r2SCAN run on K2CdGeTe4 (I-4, No. 82) finished: E_f = -0.70 eV/atom
r2SCAN run on Zn4Te3Se (Amm2) finished: E_f = -0.56 eV/atom